Computed values

sodium copper gallium telluride NaCuGa2Te4 (No. 121)
functional: DFT (r2SCAN)
compression modulus: 40 GPa

Ta-Re compound Ta3Re (No. 71)
functional: DFT (r2SCAN)
E_form: -0.29 eV atom⁻¹

NiCu5Be7 (R3m)
functional: DFT (r2SCAN)
compression modulus: 154 GPa

ZrMo8O26 (P-1)
functional: r2SCAN+rVV10
lowest optical phonon frequency ω_opt(Γ): 41 1/cm
highest zone-centre vibrational frequency including the LO shift: 1019 1/cm
out-of-plane static relative permittivity ε_r: 111.98

titanium indium boride Ti2InB2 (No. 187)
functional: DFT (r2SCAN)
α²F-weighted log-average phonon energy from r2SCAN: 28.8 meV
λ⟨ω²⟩ (r2SCAN): 228 meV²

InRhS3 (I41/amd), temperature: 600, bands: hse06, carriers: electrons, doping: 19
functional: phonons at Γ and the response to a field (r2SCAN)
static permittivity entered in the AMSET transport calculation: 13.4
effective polar phonon frequency in energy units: 21 meV

hafnium vanadium oxide Hf3V4O16 (No. 2)
functional: r2SCAN+U
net magnetization: 0.00 Bohr magnetons per atom

MgMo2(OH)Te4Br (P3m1)
functional: HSE06+D3
mean atomic volume: 19.6 Å³/atom